{"compound": "Na2RhF8", "space_group": "C2/m, No. 12", "method": "r2SCAN", "dNN(Rh–F) [Å]": 1.83, "NN F–F separation [Å]": 2.00, "dNN(Na–F) [Å]": 2.25}
{"compound": "Au6ZnAl", "space_group": "P-6m2, No. 187", "method": "r2SCAN", "V/N [Å3/atom]": 16.7}
{"compound": "MgHfNiIr", "space_group": "F-43m, No. 216", "method": "r2SCAN", "mean Bader charge on magnesium atoms [e]": 1.60, "mean Bader charge on hafnium atoms [e]": 1.65, "mean Bader charge on nickel atoms [e]": -0.86, "mean Bader charge on iridium atoms [e]": -2.39}
{"compound": "LaMg2Ni2", "space_group": "C2/m", "method": "r2SCAN", "V/N [Å3/atom]": 20.4}
{"compound": "Cu3GaF8", "space_group": "C2", "method": "r2SCAN", "formation energy per atom [eV per atom]": -2.02}
{"compound": "Ag3Cu2PuO6", "space_group": "C2/m, No. 12", "method": "r2SCAN+U", "magnitude of the spin contribution to the copper magnetic moment in the presence of SOC [Bohr magnetons]": 0.64, "magnitude of the spin contribution to the plutonium magnetic moment in the presence of SOC [Bohr magnetons]": 2.69, "magnitude of the spin contribution to the oxygen magnetic moment in the presence of SOC [Bohr magnetons]": 0.15}
{"compound": "Sc3CrPd12", "space_group": "P4/mmm, No. 123", "method": "r2SCAN", "remark": "metallic, and in good metals electrons carry most of the heat", "bulk-to-shear modulus ratio": 2.75, "longitudinal speed of sound [km s⁻¹]": 4.93, "shear wave velocity [km s⁻¹]": 2.44, "Debye sound velocity vD [km s⁻¹]": 2.74, "ΘD [K]": 327, "minimum lattice thermal conductivity κ_min [W/(m·K)]": 0.88}
{"compound": "SrZr2F10", "space_group": "C2/c, No. 15", "method": "r2SCAN", "elastic constant C44 [GPa]": 12.1, "elastic constant C55 [GPa]": 57.4, "elastic constant C66 [GPa]": 17.0, "elastic constant C15 [GPa]": -5.7, "elastic constant C25 [GPa]": 4.1, "elastic constant C35 [GPa]": -11.8}
{"compound": "CaCo(SeO4)2", "space_group": "R-3, No. 148", "method": "r2SCAN+U", "pressure derivative of the band gap [meV/GPa]": 6.8, "theoretical band gap volume deformation potential [eV]": -0.44, "theoretical volume deformation potential of the minimum direct band gap [eV]": 0.10, "logarithmic volume derivative of the magnetic moment": -0.01, "K [GPa]": 65.0}
{"compound": "suredaite (PbSnS3)", "method": "r2SCAN+rVV10 shifted to the HSE06 gap", "na(589 nm)": 3.33, "refractive index nb at 589 nm": 3.30, "real part of the refractive index for E ∥ c at 589 nm": 3.31}
{"compound": "HfZrFeRu", "space_group": "F-43m, No. 216", "method": "r2SCAN", "magnitude of the spin contribution to the iron magnetic moment in the presence of SOC [Bohr magnetons]": 1.29}
{"compound": "Sn2BiAs", "space_group": "R-3m, No. 166", "method": "r2SCAN+rVV10", "mean energy of the filled bismuth 6p states measured from the Fermi level [eV]": -2.75, "4s orbital population per As atom (occupied states)": 1.7, "mean energy of the filled arsenic 4s states measured from the Fermi level [eV]": -10.85, "4p orbital population per As atom (occupied states)": 3.5, "mean energy of the filled arsenic 4p states measured from the Fermi level [eV]": -3.37}